formula  space group  theory  per-atom electron population of the occupied La(5d) states  normalized first moment of the occupied La 5d projected density of states about E_F [eV]  per-atom electron population of the occupied La(4f) states  normalized first moment of the occupied La 4f projected density of states about E_F [eV]  per-atom electron population of the occupied Y(4d) states  normalized first moment of the occupied Y 4d projected density of states about E_F [eV]
La2YMg3  P4/mmm  DFT-r2SCAN  2.8  -1.11  0.1  -0.63  2.4  -1.07